| crystal | space group | functional | reflectivity (450 nm) [%] | reflectivity (550 nm) [%] | reflectivity (633 nm) [%] | reflectivity (650 nm) [%] |
|---|---|---|---|---|---|---|
| tantalum disulfide (TaS2) | P6_3/mmc | r2SCAN+rVV10 | 27 | 26 | 25 | 24 |
| TaZr | P4/nmm | r²SCAN | 48 | 52 | 64 | 66 |
| ScTiAg | Cmcm | r²SCAN | 55 | 55 | 55 | 56 |
| Ti4SnC2Bi | P-6m2 | r²SCAN | 43 | 49 | 50 | 50 |
| Cu6NaSe4 | R-3m | r²SCAN | 21 | 32 | 29 | 26 |
| Pt3La2Si5 | Ibam | r²SCAN | 46 | 47 | 47 | 47 |
| Cu2BaAs4 | Fddd | r²SCAN | 40 | 42 | 43 | 43 |
| Rh8MgY3 | R3m | r²SCAN | 60 | 66 | 69 | 69 |
| Ti6SiC4 | Cmcm | r²SCAN | 50 | 49 | 51 | 50 |
| Y2Ga3Ge2 | C2/m | r²SCAN | 61 | 62 | 62 | 62 |
| BaFeF6 | R-3m | r2SCAN+U | 7 | 9 | 9 | 9 |
| TlCuScSe3 | P21/m | r2SCAN+rVV10 | 30 | 25 | 22 | 21 |
| AuSiTe | C2/m | r2SCAN+rVV10 | 49 | 45 | 46 | 46 |
| Ni4Ca3Si4 | I-43m | r²SCAN | 39 | 54 | 56 | 56 |
| Pt3Ru3Ta2 | Pmmm | r²SCAN | 61 | 61 | 59 | 59 |
| Ru5MgSc6 | Immm | r²SCAN | 42 | 46 | 47 | 47 |
| AuCu3 | Pmmn | r²SCAN | 59 | 67 | 68 | 68 |
| V2MoCr | R-3m | r²SCAN | 58 | 59 | 58 | 58 |
| Ti4AuSiN2 | P-6m2 | r²SCAN | 53 | 55 | 51 | 53 |
| Pt2RhTa | Amm2 | r²SCAN | 57 | 57 | 57 | 56 |
| tetragonal Heusler FeRh2Sb | - | r²SCAN | 53 | 54 | 51 | 51 |
| Co3Fe | Pm-3m | r²SCAN | 54 | 63 | 66 | 66 |
| La2Rh5Cu2In | P4/mbm | r²SCAN | 48 | 51 | 56 | 57 |
| LaCu3Ti4O12 | Im-3 | r2SCAN+U | 25 | 21 | 20 | 20 |